Y2Ga3Al3 intermetallic in R-3m, neutral Al_Ga center, 32-atom cell by r²SCAN → average outward relaxation of the first-neighbor shell around the defect -0.001 angstrom, max. displacement of host atoms 0.041 angstrom
ScCoGa3 in Pm-3m, neutral Ga vacancy (14-fold site), 30-atom cell by r²SCAN → average outward relaxation of the first-neighbor shell around the defect -0.019 angstrom, max. displacement of host atoms 0.305 angstrom
La2Cu4AlSn3 intermetallic in P-4m2, neutral Al_La center, 30-atom cell by r²SCAN → average outward relaxation of the first-neighbor shell around the defect -0.007 angstrom, max. displacement of host atoms 0.259 angstrom
Pt3 S1 Se9 Sn2 in P3m1, neutral Se_Pt center (site 1 of 3), 45-atom cell by r2SCAN+D3(BJ) → average outward relaxation of the first-neighbor shell around the defect 0.136 angstrom, max. displacement of host atoms 0.225 angstrom
TaSe4 (tantalum selenide) in C2/c, neutral Se_Ta center, 30-atom cell by r²SCAN → average outward relaxation of the first-neighbor shell around the defect 0.214 angstrom, max. displacement of host atoms 0.527 angstrom
Sr3PdSn3Bi2 intermetallic in P31m, neutral V_Sn center, 27-atom cell by r²SCAN → average outward relaxation of the first-neighbor shell around the defect 0.093 angstrom, max. displacement of host atoms 0.355 angstrom
Mg2Pd5Au5 intermetallic in C2/m, neutral V_Au center (next to 2 Au, 4 Mg and 6 Pd), 36-atom cell by r²SCAN → average outward relaxation of the first-neighbor shell around the defect -0.056 angstrom, max. displacement of host atoms 0.126 angstrom
La2Y2Sn2O (lanthanum yttrium tin oxide) in I4/mmm, neutral V_O center, 35-atom cell by r²SCAN → average outward relaxation of the first-neighbor shell around the defect 0.062 angstrom, max. displacement of host atoms 0.062 angstrom
Al1 As2 Ga3 Sb2 in Pm, neutral As_Sb center (next to 4 Ga), 32-atom cell by r²SCAN → average outward relaxation of the first-neighbor shell around the defect -0.129 angstrom, max. displacement of host atoms 0.143 angstrom
La2FeGe4 (lanthanum iron germanide) in Amm2, neutral V_Ge center (site 4 of 4), 35-atom cell by GGA-PBEsol → average outward relaxation of the first-neighbor shell around the defect -0.011 angstrom, max. displacement of host atoms 0.114 angstrom
NbCo3 intermetallic in P3m1, neutral V_Co center (site 2 of 5), 36-atom cell by GGA-PBEsol (remark: not the ground state) → average outward relaxation of the first-neighbor shell around the defect -0.067 angstrom, max. displacement of host atoms 0.099 angstrom
Ge6 S1 Se4 Te1 in P1, neutral V_Se center (site 2 of 4), 24-atom cell by GGA-PBEsol → average outward relaxation of the first-neighbor shell around the defect -1.134 angstrom, max. displacement of host atoms 3.005 angstrom
Ru3Co5Si8 (ruthenium cobalt silicide) in R3, neutral Ru_Co center (next to 7 Si), 32-atom cell by r²SCAN → average outward relaxation of the first-neighbor shell around the defect 0.035 angstrom, max. displacement of host atoms 0.076 angstrom
Ti5V3C4 (titanium vanadium carbide) in Cm, neutral Vac_C center (site 4 of 4), 36-atom cell by r²SCAN → average outward relaxation of the first-neighbor shell around the defect -0.023 angstrom, max. displacement of host atoms 0.263 angstrom
BeZnTe2 (beryllium zinc telluride) in P3m1, neutral Te_Zn center, 36-atom cell by HSE → average outward relaxation of the first-neighbor shell around the defect 0.245 angstrom, max. displacement of host atoms 0.430 angstrom
V3W5 intermetallic in P4/mmm, neutral Vac_W center (next to 5 V and 9 W), 32-atom cell by r²SCAN → average outward relaxation of the first-neighbor shell around the defect -0.024 angstrom, max. displacement of host atoms 0.051 angstrom
Hf2Co12Si7 in P-6, neutral Co vacancy (9-fold site), 42-atom cell by r²SCAN (remark: doubtful: the cells may be in different spin or electronic states, so their differences needn't come from the stated change) → average outward relaxation of the first-neighbor shell around the defect -0.032 angstrom, max. displacement of host atoms 0.197 angstrom
YAu2Ga2 intermetallic in I4/mmm, neutral Y_Ga center, 25-atom cell by r²SCAN → average outward relaxation of the first-neighbor shell around the defect 0.128 angstrom, max. displacement of host atoms 0.179 angstrom
WMo intermetallic in P4/nmm, neutral V_W center (site 1 of 2), 32-atom cell by r²SCAN → average outward relaxation of the first-neighbor shell around the defect -0.022 angstrom, max. displacement of host atoms 0.027 angstrom
MgY2HfO6 in P21/c, neutral Y vacancy, 40-atom cell by r²SCAN → average outward relaxation of the first-neighbor shell around the defect 0.250 angstrom, max. displacement of host atoms 0.358 angstrom
Rb2Mn3Se4 in Ibam, neutral Mn vacancy (site 1 of 2), 36-atom cell by r²SCAN (remark: not the ground state) → average outward relaxation of the first-neighbor shell around the defect 0.138 angstrom, max. displacement of host atoms 0.258 angstrom
Ga4 S1 Se3 in Pmn21, neutral V_Ga center (site 1 of 4), 32-atom cell by r2SCAN+D3(BJ) → average outward relaxation of the first-neighbor shell around the defect -0.247 angstrom, max. displacement of host atoms 1.312 angstrom
Ga4 In4 Se7 Te1 in P1, neutral V_Se center (site 7 of 7), 32-atom cell by r2SCAN+D3(BJ) → average outward relaxation of the first-neighbor shell around the defect -0.122 angstrom, max. displacement of host atoms 0.511 angstrom
ZrRhAs (zirconium rhodium arsenide) in F-43m, neutral V_Zr center, 24-atom cell by r²SCAN → average outward relaxation of the first-neighbor shell around the defect -0.051 angstrom, max. displacement of host atoms 0.051 angstrom
Be12Mo intermetallic in I4/mmm, neutral Be_Mo center, 52-atom cell by r²SCAN → average outward relaxation of the first-neighbor shell around the defect 0.022 angstrom, max. displacement of host atoms 0.044 angstrom
CaCuPtO4 in Imma, neutral Pt vacancy, 28-atom cell by r²SCAN → average outward relaxation of the first-neighbor shell around the defect 0.421 angstrom, max. displacement of host atoms 0.921 angstrom
Hf5ZrTi2N4 (hafnium zirconium titanium nitride) in P1, neutral Hf_Ti center, 36-atom cell by r²SCAN → average outward relaxation of the first-neighbor shell around the defect 0.059 angstrom, max. displacement of host atoms 0.079 angstrom
Mg2Ir2Al intermetallic in Immm, neutral V_Mg center, 30-atom cell by r²SCAN → average outward relaxation of the first-neighbor shell around the defect -0.027 angstrom, max. displacement of host atoms 0.186 angstrom
In2Ga3As3Sb2 in Cm, neutral Ga-on-In antisite, 30-atom cell by r²SCAN → average outward relaxation of the first-neighbor shell around the defect -0.135 angstrom, max. displacement of host atoms 0.145 angstrom
InGa2AlSb4 (indium gallium aluminum antimonide) in P-4m2, neutral V_Ga center, 32-atom cell by r²SCAN → average outward relaxation of the first-neighbor shell around the defect -0.248 angstrom, max. displacement of host atoms 0.298 angstrom
Ca5Ag intermetallic in C2/m, neutral V_Ca center (12-fold site), 36-atom cell by r²SCAN → average outward relaxation of the first-neighbor shell around the defect -0.014 angstrom, max. displacement of host atoms 0.092 angstrom
Al3 As2 Ga3 P4 in Pm, neutral V_Al center (site 3 of 3), 24-atom cell by r²SCAN → average outward relaxation of the first-neighbor shell around the defect 0.010 angstrom, max. displacement of host atoms 0.082 angstrom